First-principles data

r²SCAN predicts that the (110) surface of MnFe in Pm-3m has a surface formation energy of 2.1 J/m^2.

r2SCAN+rVV10 predicts that the (0001) surface of LaInS2 in R-3m has a surface formation energy of 0.2 J/m^2.

r2SCAN+rVV10 gives the (101) surface of Sc2Ge2O7 in P43212 a surface formation energy of 1.4 J/m^2.

r²SCAN gives the (100) surface of Pd-Cu-Zn compound Pd2Cu11Zn7 in Pmmm (different surface termination) a surface formation energy of 1.3 J/m^2.

r2SCAN+rVV10 gives the (20-1) surface of yttrium carbide YC in C2/m a surface formation energy of 0.9 J/m^2.

r²SCAN gives the (0001) surface of molybdenum rhenium nitride Mo4ReN3 in P3m1 a surface formation energy of 2.2 J/m^2.

r2SCAN+rVV10 predicts that the (100) surface of titanium niobium sulfide TiNbS4 in C2/m has a surface formation energy of 0.2 J/m^2.

r²SCAN predicts that the (210) surface of gallium aluminum nitride Ga3AlN4 in Pmn21 has a surface formation energy of 2.0 J/m^2.

r²SCAN predicts that Ag2SiAs2 (101) in I-42d has a surface formation energy of 0.5 J/m^2.

r2SCAN+rVV10 predicts that WSeS (10-13) in P-6m2 (remark: may be polar) has a surface formation energy of 1.3 J/m^2.

r²SCAN gives the (20-21) surface of zinc scandium aluminum oxide Zn2ScAlO5 in P63/mmc (remark: may be polar) a surface formation energy of 1.3 J/m^2.

r²SCAN gives the (31-1) surface of Li2Mn2N3 in C2/m a surface formation energy of 0.8 J/m^2.

r²SCAN gives the (01-17) surface of zinc scandium nitride ZnSc9N10 in P-3m1 a surface formation energy of 1.3 J/m^2.

r²SCAN gives Mg4GeSi (130) in Cmmm a surface formation energy of 0.6 J/m^2.

r²SCAN predicts that the (10-11) surface of cesium potassium antimonide CsKSb in R-3m has a surface formation energy of 0.2 J/m^2.

r2SCAN+rVV10 gives the (31-1) surface of Cd2SbAs3 in C2 a surface formation energy of 0.6 J/m^2.